Simulation summary

Al on Hf's site in monoclinic HfO2 in P21/c (charge +1, spin 1, about C1 symmetry, nucleus: O with 1 Al at 2.10 Å and 2 Hf at 2.25 to 2.36 Å, with the most spin) was studied in r2SCAN on HSE06 geometries (remark: a lower, rearranged state exists), where its quadrupole coupling eQVzz/h of ¹⁷O equals -12.0 MHz and its net spin on the atom (in its Voronoi cell) equals 0.814 electrons.